Task: estimate the GGA-PBEsol result for Ni3Co3Mg2C2 (Pmmm, #47).
Answer: cell volume per atom 11 Å^3/atom

Task: estimate the GGA-PBE result for H2ZrTeO6 (R-3, #148) (at 4 GPa).
Answer: cell volume per atom 9 Å^3/atom

Task: estimate the GGA-PBE result for AuAgB4C4 (P2/m, #10).
Answer: cell volume per atom 12 Å^3/atom

Task: estimate the PET-OMat-S (machine-learned potential) result for antifluorite dimagnesium germanide.
Answer: cell volume per atom 22 Å^3/atom